Calculated properties

| formula | space group | case | method | result |
|---|---|---|---|---|
| VRh2Pt intermetallic | No. 40 | (100) surface, t_film = 4.3 Å | HISS | electronic DOS in a window of about ±0.2 eV centered on the Fermi energy 0.800 states/eV per atom |
| PdAu3In intermetallic | No. 63 | - | r2SCAN+SOC | electronic DOS in a window of about ±0.2 eV centered on the Fermi energy 0.310 states/eV per atom |
| Cr2TaNbC4 (chromium tantalum niobium carbide) | No. 166 | - | DFT-r2SCAN | electronic DOS in a window of about ±0.2 eV centered on the Fermi energy 0.367 states/eV per atom; spin polarization near the Fermi level 32.82 %; highest spin magnetic moment among all atomic sites 2.257 μB |
| Ti2RuCoSi2 (titanium ruthenium cobalt silicide) | No. 31 | (100) surface, t_film = 3.8 Å | DFT-PBEsol | electronic DOS in a window of about ±0.2 eV centered on the Fermi energy 0.825 states/eV per atom |
| Pd4Cu3Sn2 intermetallic | No. 12 | - | r2SCAN+SOC | electronic DOS in a window of about ±0.2 eV centered on the Fermi energy 0.280 states/eV per atom |
| BaRuP | P4/nmm | (100) surface, 6.0 Å film | DFT-r2SCAN | electronic DOS in a window of about ±0.2 eV centered on the Fermi energy 0.740 states/eV per atom |
| LaCoNiAs2 (lanthanum cobalt nickel arsenide) | No. 119 | (100) surface, t_film = 6.1 Å | DFT-PBEsol | electronic DOS in a window of about ±0.2 eV centered on the Fermi energy 0.816 states/eV per atom; highest spin magnetic moment among all atomic sites 0.000 μB |
| FeNiCu2 | P4mm | (110) surface, 7.1 Å film | DFT-PBEsol | electronic DOS in a window of about ±0.2 eV centered on the Fermi energy 0.789 states/eV per atom; spin polarization near the Fermi level -50.68 %; highest spin magnetic moment among all atomic sites 2.817 μB |